Calculated properties

formula & symmetry & system & functional & remark & result \\
\hline
charge-compensated Al-doped tetragonal HfO$_{2}$ (P42/nmc) with Al on 6.25% of cation sites and vacancies on 1.56% of O sites & - & clamped to the polar phase's (111) plane at -2% biaxial strain, in its own lowest orientation, one quasi-random Hf30Al2O63 cell & r²SCAN+rVV10 & this method missed its lab check; the tetragonal cell is distorted, and is tetragonal only on average & mean static dielectric constant at fixed strain 24.9; out-of-plane static dielectric constant (constant strain, fourfold axis ~55° from the surface normal) 26.4; minimum principal static dielectric constant (clamped, constant strain) 18.8; middle principal static relative permittivity at fixed strain 25.6; largest eigenvalue of the static dielectric tensor at fixed strain 30.3 \\
aqueous conversion of [Bi(C2H5NO2)(OH)(H2O)3]²⁺ (distorted pentagonal pyramidal, singlet, ligand bound by 2 carboxyl O, protonated at amine N) to [Bi(C2H5NO2)(OH)(H2O)3]²⁺ (square pyramidal, singlet, ligand bound by 1 carboxyl O, protonated at amine N) & - & ligand, in any protonation state: glycinate & LC-ωPBE-D3(BJ)/SMD//B3LYP-D4 with no outer waters & not checked against measurements & standard Gibbs energy change (ΔG°, 25 °C) 5.0 kJ mol⁻¹ \\
beta-Si$_{3}$N$_{4}$ & - & Pt$_{\mathrm{Si}}$, charge 0, atom: Si with 4 N at 1.71 to 1.81 Å, 3.5 Å from the defect & PBEsol ΔSCF on r²SCAN geometries & such values missed their lab check; the frozen core may make Si's shifts 10 to 20% too large & Si 2p core-level binding energy shift from the defect-free crystal 0.33 eV \\
bare Mo(110) & - & N atom (in C6H18HfN3; bonded to 2 C and Hf) of the adsorbed product of the step Hf(NMe2)4 → Hf(NMe2)3* + NMe2*, coverage 0.89 per nm² & PBEsol ΔSCF on r²SCAN+rVV10 geometries & its lab check passed, but had no case like this; the product may have lower forms; the hole is probably overscreened in this small cell; a charge-transfer final state, so the main line may lie higher & binding energy of the N 1s photoemission line (zero at the Fermi level, calibrated using one measured line) 398.34 eV \\
zinc blende ZnO with Mg on 33.3% of the cation sites & - & stress-free, one quasi-random Zn32Mg16O48 cell & r²SCAN+rVV10 & - & cell volume per cation 23.42 Å^3 \\
SiFI2 on the Si-terminated (10-12) surface of NbSi2 & - & - & rev-vdW-DF2 & this method missed its lab check; some starts fell apart, so it may be short-lived & formation energy with HF(g), SiH$_{4}$(g), HI(g) and H$_{2}$(g) as reference species -3.88 eV \\
the reaction Si3H8* + Br* → SiH3SiH2SiH2* + HBr* on Si-terminated Mo5Si3(110) & - & - & harmonic transition-state theory on optB88-vdW//rev-vdW-DF2 & the same calculation in rev-vdW-DF2 missed its lab check on barriers; a bond is so stretched that an adsorbate may be little more than its pieces; only an estimate, as no saddle converged; a reactant or product has no intact minimum & log10 of the backward rate constant in site⁻¹ s⁻¹ at 300 °C and unit coverages 13.1 \\
wurtzite GaN & P6$_{3}$mc & B$_{\mathrm{Ga}}$-Mg$_{\mathrm{Ga}}$, charge -1, C1 symmetry, local vibrational mode: the 4th highest of 8, in a phonon gap & r2SCAN meta-GGA & its lab check passed, but had no case like this & mode frequency (harmonic) 524 cm⁻¹ \\